Computed values

Within LDA (VWN), CoFe (No. 221) is found to have a density of states within about 0.2 eV of the Fermi level of 0.887 states/eV per atom, a mean Fermi velocity of 3.030 10⁵ m/s, a spin polarisation near the Fermi level of -69.71 % and a largest spin moment on one atom of 2.635 μB. As measured, it has an ordered moment of 3.05 μB (ordered CsCl type, for Fe, approximate).